Simulation summary

Crystal	Symmetry	System	Method	Calculated smallest direct gap [eV]
monoclinic Al<sub>2</sub>AsN	Cm, #8	-	PBE	1.700
monoclinic GeSi<sub>3</sub>	P2<sub>1</sub>/m, #11	P = 3 GPa	HSE03	0.655